two-atom system of uncharged S and Tc in free space, minimum-energy electronic state among those found / scalar-relativistic r²SCAN / HOMO eigenvalue at an interatomic distance of 2 Å: -5.08 eV
two-atom system of uncharged Be and As in free space, minimum-energy electronic state among those found / scalar-relativistic r²SCAN / HOMO eigenvalue at an interatomic distance of 0.35 Å: -2.60 eV / HOMO eigenvalue at an interatomic distance of 0.4 Å: -2.98 eV / HOMO eigenvalue at an interatomic distance of 0.45 Å: -4.03 eV / HOMO eigenvalue at an interatomic distance of 0.5 Å: -5.22 eV / HOMO eigenvalue at an interatomic distance of 0.6 Å: -6.20 eV / HOMO eigenvalue at an interatomic distance of 0.7 Å: -6.28 eV
an isolated pair of neutral Cu and Ru atoms, lowest electronic state found / scalar-relativistic r²SCAN / HOMO eigenvalue at an interatomic distance of 0.7 Å: -3.88 eV / HOMO eigenvalue at an interatomic distance of 0.8 Å: -3.92 eV / HOMO eigenvalue at an interatomic distance of 0.9 Å: -3.95 eV / HOMO eigenvalue at an interatomic distance of 1 Å: -3.97 eV / HOMO eigenvalue at an interatomic distance of 1.1 Å: -3.99 eV / HOMO eigenvalue at an interatomic distance of 1.2 Å: -4.03 eV
P–P pair (neutral atoms, isolated), minimum-energy electronic state among those found / scalar-relativistic r²SCAN / HOMO eigenvalue at an interatomic distance of 0.9 Å: -3.90 eV / HOMO eigenvalue at an interatomic distance of 1 Å: -4.19 eV / HOMO eigenvalue at an interatomic distance of 1.1 Å: -4.80 eV / HOMO eigenvalue at an interatomic distance of 1.2 Å: -5.50 eV / HOMO eigenvalue at an interatomic distance of 1.3 Å: -6.11 eV / HOMO eigenvalue at an interatomic distance of 1.4 Å: -6.56 eV
an isolated pair of neutral Cu and Xe atoms, lowest electronic state found / scalar-relativistic r²SCAN / HOMO eigenvalue at an interatomic distance of 1.3 Å: -3.25 eV / HOMO eigenvalue at an interatomic distance of 1.4 Å: -3.37 eV / HOMO eigenvalue at an interatomic distance of 1.5 Å: -3.45 eV / HOMO eigenvalue at an interatomic distance of 1.6 Å: -3.51 eV / HOMO eigenvalue at an interatomic distance of 1.8 Å: -3.62 eV / HOMO eigenvalue at an interatomic distance of 2 Å: -3.74 eV
two-atom system of uncharged I and Xe in free space, minimum-energy electronic state among those found / scalar-relativistic r²SCAN / HOMO eigenvalue at an interatomic distance of 0.35 Å: -2.51 eV / HOMO eigenvalue at an interatomic distance of 0.4 Å: -3.87 eV / HOMO eigenvalue at an interatomic distance of 0.45 Å: -3.56 eV / HOMO eigenvalue at an interatomic distance of 0.5 Å: -6.39 eV / HOMO eigenvalue at an interatomic distance of 0.6 Å: -4.94 eV / HOMO eigenvalue at an interatomic distance of 0.7 Å: -4.37 eV
two-atom system of uncharged Ir and Hg in free space, minimum-energy electronic state among those found / scalar-relativistic r²SCAN / HOMO eigenvalue at an interatomic distance of 1.6 Å: -4.85 eV / HOMO eigenvalue at an interatomic distance of 1.8 Å: -4.68 eV / HOMO eigenvalue at an interatomic distance of 2 Å: -4.55 eV / HOMO eigenvalue at an interatomic distance of 2.2 Å: -4.90 eV / HOMO eigenvalue at an interatomic distance of 2.4 Å: -5.09 eV / HOMO eigenvalue at an interatomic distance of 2.6 Å: -4.94 eV
two-atom system of uncharged Ga and Se in free space, minimum-energy electronic state among those found / scalar-relativistic r²SCAN / HOMO eigenvalue at an interatomic distance of 0.6 Å: -2.12 eV / HOMO eigenvalue at an interatomic distance of 0.7 Å: -2.26 eV / HOMO eigenvalue at an interatomic distance of 0.8 Å: -2.35 eV / HOMO eigenvalue at an interatomic distance of 0.9 Å: -2.77 eV / HOMO eigenvalue at an interatomic distance of 1 Å: -3.28 eV / HOMO eigenvalue at an interatomic distance of 1.1 Å: -3.80 eV
two-atom system of uncharged Ar and Fe in free space, minimum-energy electronic state among those found / scalar-relativistic r²SCAN / HOMO eigenvalue at an interatomic distance of 1.8 Å: -3.81 eV / HOMO eigenvalue at an interatomic distance of 2 Å: -3.92 eV / HOMO eigenvalue at an interatomic distance of 2.2 Å: -3.83 eV / HOMO eigenvalue at an interatomic distance of 2.4 Å: -3.89 eV / HOMO eigenvalue at an interatomic distance of 2.6 Å: -3.99 eV / HOMO eigenvalue at an interatomic distance of 2.8 Å: -4.10 eV
two-atom system of uncharged He and Nb in free space, minimum-energy electronic state among those found / scalar-relativistic r²SCAN / HOMO eigenvalue at an interatomic distance of 0.7 Å: -3.02 eV / HOMO eigenvalue at an interatomic distance of 0.8 Å: -3.01 eV / HOMO eigenvalue at an interatomic distance of 0.9 Å: -3.05 eV / HOMO eigenvalue at an interatomic distance of 1 Å: -3.11 eV / HOMO eigenvalue at an interatomic distance of 1.1 Å: -3.17 eV / HOMO eigenvalue at an interatomic distance of 1.2 Å: -3.22 eV
two-atom system of uncharged S and Lu in free space, minimum-energy electronic state among those found / scalar-relativistic r²SCAN / HOMO eigenvalue at an interatomic distance of 0.25 Å: -4.18 eV / HOMO eigenvalue at an interatomic distance of 0.3 Å: -4.25 eV / HOMO eigenvalue at an interatomic distance of 0.35 Å: -5.12 eV / HOMO eigenvalue at an interatomic distance of 0.4 Å: -4.31 eV / HOMO eigenvalue at an interatomic distance of 0.45 Å: -3.78 eV / HOMO eigenvalue at an interatomic distance of 0.5 Å: -4.30 eV
two-atom system of uncharged O and Zn in free space, minimum-energy electronic state among those found / scalar-relativistic r²SCAN / HOMO eigenvalue at an interatomic distance of 0.4 Å: -8.02 eV / HOMO eigenvalue at an interatomic distance of 0.45 Å: -8.06 eV / HOMO eigenvalue at an interatomic distance of 0.5 Å: -8.12 eV / HOMO eigenvalue at an interatomic distance of 0.6 Å: -7.50 eV / HOMO eigenvalue at an interatomic distance of 0.7 Å: -6.92 eV / HOMO eigenvalue at an interatomic distance of 0.8 Å: -6.73 eV
two-atom system of uncharged Be and Cr in free space, minimum-energy electronic state among those found / scalar-relativistic r²SCAN / HOMO eigenvalue at an interatomic distance of 0.07 Å: -3.76 eV / HOMO eigenvalue at an interatomic distance of 0.1 Å: -2.75 eV / HOMO eigenvalue at an interatomic distance of 0.125 Å: -4.90 eV / HOMO eigenvalue at an interatomic distance of 0.15 Å: -4.92 eV / HOMO eigenvalue at an interatomic distance of 0.2 Å: -4.95 eV / HOMO eigenvalue at an interatomic distance of 0.25 Å: -4.94 eV
two-atom system of uncharged Nb and Sn in free space, minimum-energy electronic state among those found / scalar-relativistic r²SCAN / HOMO eigenvalue at an interatomic distance of 0.35 Å: -4.48 eV / HOMO eigenvalue at an interatomic distance of 0.4 Å: -4.06 eV / HOMO eigenvalue at an interatomic distance of 0.45 Å: -3.83 eV / HOMO eigenvalue at an interatomic distance of 0.5 Å: -3.55 eV / HOMO eigenvalue at an interatomic distance of 0.6 Å: -4.09 eV / HOMO eigenvalue at an interatomic distance of 0.7 Å: -3.90 eV
two-atom system of uncharged Mg and Ar in free space, minimum-energy electronic state among those found / scalar-relativistic r²SCAN / HOMO eigenvalue at an interatomic distance of 1.5 Å: -3.68 eV / HOMO eigenvalue at an interatomic distance of 1.6 Å: -3.68 eV / HOMO eigenvalue at an interatomic distance of 1.8 Å: -3.71 eV / HOMO eigenvalue at an interatomic distance of 2 Å: -3.80 eV / HOMO eigenvalue at an interatomic distance of 2.2 Å: -3.94 eV / HOMO eigenvalue at an interatomic distance of 2.4 Å: -4.10 eV
two-atom system of uncharged Ar and Ta in free space, minimum-energy electronic state among those found / scalar-relativistic r²SCAN / HOMO eigenvalue at an interatomic distance of 3.5 Å: -4.57 eV
an isolated pair of neutral Ga and Cs atoms, lowest electronic state found / scalar-relativistic r²SCAN / HOMO eigenvalue at an interatomic distance of 1.3 Å: -3.45 eV / HOMO eigenvalue at an interatomic distance of 1.4 Å: -3.44 eV / HOMO eigenvalue at an interatomic distance of 1.5 Å: -3.40 eV / HOMO eigenvalue at an interatomic distance of 1.6 Å: -3.35 eV / HOMO eigenvalue at an interatomic distance of 1.8 Å: -3.19 eV / HOMO eigenvalue at an interatomic distance of 2 Å: -3.02 eV
an isolated pair of neutral Li and Ba atoms, lowest electronic state found / scalar-relativistic r²SCAN / HOMO eigenvalue at an interatomic distance of 0.8 Å: -3.21 eV / HOMO eigenvalue at an interatomic distance of 0.9 Å: -3.34 eV / HOMO eigenvalue at an interatomic distance of 1 Å: -3.30 eV / HOMO eigenvalue at an interatomic distance of 1.1 Å: -3.24 eV / HOMO eigenvalue at an interatomic distance of 1.2 Å: -3.19 eV / HOMO eigenvalue at an interatomic distance of 1.3 Å: -3.15 eV
two-atom system of uncharged Ga and Mo in free space, minimum-energy electronic state among those found / scalar-relativistic r²SCAN / HOMO eigenvalue at an interatomic distance of 2.2 Å: -3.83 eV / HOMO eigenvalue at an interatomic distance of 2.4 Å: -3.57 eV
two-atom system of uncharged O and La in free space, minimum-energy electronic state among those found / scalar-relativistic r²SCAN / HOMO eigenvalue at an interatomic distance of 1.2 Å: -2.48 eV / HOMO eigenvalue at an interatomic distance of 1.3 Å: -2.57 eV / HOMO eigenvalue at an interatomic distance of 1.4 Å: -2.69 eV / HOMO eigenvalue at an interatomic distance of 1.5 Å: -2.83 eV
an isolated pair of neutral Zr and Bi atoms, lowest electronic state found / scalar-relativistic r²SCAN / HOMO eigenvalue at an interatomic distance of 1.4 Å: -4.16 eV / HOMO eigenvalue at an interatomic distance of 1.5 Å: -3.88 eV / HOMO eigenvalue at an interatomic distance of 1.6 Å: -3.42 eV / HOMO eigenvalue at an interatomic distance of 1.8 Å: -4.06 eV / HOMO eigenvalue at an interatomic distance of 2 Å: -3.82 eV / HOMO eigenvalue at an interatomic distance of 2.2 Å: -4.46 eV
two-atom system of uncharged K and Os in free space, minimum-energy electronic state among those found / scalar-relativistic r²SCAN / HOMO eigenvalue at an interatomic distance of 2.2 Å: -3.94 eV / HOMO eigenvalue at an interatomic distance of 2.4 Å: -3.59 eV
two-atom system of uncharged O and Mn in free space, minimum-energy electronic state among those found / scalar-relativistic r²SCAN / HOMO eigenvalue at an interatomic distance of 0.125 Å: -5.22 eV / HOMO eigenvalue at an interatomic distance of 0.15 Å: -5.10 eV / HOMO eigenvalue at an interatomic distance of 0.2 Å: -4.08 eV / HOMO eigenvalue at an interatomic distance of 0.25 Å: -3.79 eV / HOMO eigenvalue at an interatomic distance of 0.3 Å: -3.96 eV / HOMO eigenvalue at an interatomic distance of 0.35 Å: -4.25 eV
two-atom system of uncharged Mn and Xe in free space, minimum-energy electronic state among those found / scalar-relativistic r²SCAN / HOMO eigenvalue at an interatomic distance of 3.5 Å: -4.26 eV / HOMO eigenvalue at an interatomic distance of 3.75 Å: -4.38 eV
two-atom system of uncharged Cd and Ta in free space, minimum-energy electronic state among those found / scalar-relativistic r²SCAN / HOMO eigenvalue at an interatomic distance of 0.4 Å: -4.89 eV / HOMO eigenvalue at an interatomic distance of 0.45 Å: -4.22 eV / HOMO eigenvalue at an interatomic distance of 0.5 Å: -3.73 eV / HOMO eigenvalue at an interatomic distance of 0.6 Å: -4.06 eV / HOMO eigenvalue at an interatomic distance of 0.7 Å: -4.22 eV / HOMO eigenvalue at an interatomic distance of 0.8 Å: -3.77 eV
two-atom system of uncharged Sc and Cu in free space, minimum-energy electronic state among those found / scalar-relativistic r²SCAN / HOMO eigenvalue at an interatomic distance of 1.8 Å: -3.41 eV / HOMO eigenvalue at an interatomic distance of 2 Å: -3.08 eV / HOMO eigenvalue at an interatomic distance of 2.2 Å: -3.17 eV
two-atom system of uncharged Tl and Bi in free space, minimum-energy electronic state among those found / scalar-relativistic r²SCAN / HOMO eigenvalue at an interatomic distance of 1 Å: -2.32 eV / HOMO eigenvalue at an interatomic distance of 1.1 Å: -4.29 eV / HOMO eigenvalue at an interatomic distance of 1.2 Å: -6.14 eV / HOMO eigenvalue at an interatomic distance of 1.3 Å: -6.69 eV / HOMO eigenvalue at an interatomic distance of 1.4 Å: -6.29 eV / HOMO eigenvalue at an interatomic distance of 1.5 Å: -6.01 eV
two-atom system of uncharged Br and Sb in free space, minimum-energy electronic state among those found / scalar-relativistic r²SCAN / HOMO eigenvalue at an interatomic distance of 0.3 Å: -3.93 eV / HOMO eigenvalue at an interatomic distance of 0.35 Å: -2.47 eV / HOMO eigenvalue at an interatomic distance of 0.4 Å: -2.08 eV / HOMO eigenvalue at an interatomic distance of 0.45 Å: -3.43 eV / HOMO eigenvalue at an interatomic distance of 0.5 Å: -3.92 eV / HOMO eigenvalue at an interatomic distance of 0.6 Å: -3.34 eV
an isolated pair of neutral Kr and Rb atoms, lowest electronic state found / scalar-relativistic r²SCAN / HOMO eigenvalue at an interatomic distance of 0.7 Å: -3.29 eV / HOMO eigenvalue at an interatomic distance of 0.8 Å: -2.71 eV / HOMO eigenvalue at an interatomic distance of 0.9 Å: -2.18 eV / HOMO eigenvalue at an interatomic distance of 1 Å: -2.99 eV / HOMO eigenvalue at an interatomic distance of 1.1 Å: -3.07 eV / HOMO eigenvalue at an interatomic distance of 1.2 Å: -2.42 eV
two-atom system of uncharged Be and Ne in free space, minimum-energy electronic state among those found / scalar-relativistic r²SCAN / HOMO eigenvalue at an interatomic distance of 2 Å: -5.15 eV / HOMO eigenvalue at an interatomic distance of 2.2 Å: -5.33 eV / HOMO eigenvalue at an interatomic distance of 2.4 Å: -5.46 eV / HOMO eigenvalue at an interatomic distance of 2.6 Å: -5.56 eV / HOMO eigenvalue at an interatomic distance of 2.8 Å: -5.63 eV / HOMO eigenvalue at an interatomic distance of 3 Å: -5.67 eV
two-atom system of uncharged Zr and Sn in free space, minimum-energy electronic state among those found / scalar-relativistic r²SCAN / HOMO eigenvalue at an interatomic distance of 0.3 Å: -3.97 eV / HOMO eigenvalue at an interatomic distance of 0.35 Å: -4.74 eV / HOMO eigenvalue at an interatomic distance of 0.4 Å: -3.92 eV / HOMO eigenvalue at an interatomic distance of 0.45 Å: -3.86 eV / HOMO eigenvalue at an interatomic distance of 0.5 Å: -4.84 eV / HOMO eigenvalue at an interatomic distance of 0.6 Å: -3.98 eV
two-atom system of uncharged Hg and Bi in free space, minimum-energy electronic state among those found / scalar-relativistic r²SCAN / HOMO eigenvalue at an interatomic distance of 0.45 Å: -2.30 eV / HOMO eigenvalue at an interatomic distance of 0.5 Å: -1.92 eV / HOMO eigenvalue at an interatomic distance of 0.6 Å: -3.13 eV / HOMO eigenvalue at an interatomic distance of 0.7 Å: -2.92 eV / HOMO eigenvalue at an interatomic distance of 0.8 Å: -1.92 eV / HOMO eigenvalue at an interatomic distance of 0.9 Å: -1.92 eV